First-principles data

SrCaY4Ag4Au2 (Imm2, #44) | LDA | near-Fermi-level density of states (DOS, window half-width ≈ 0.4 eV): 0.701 states/eV per atom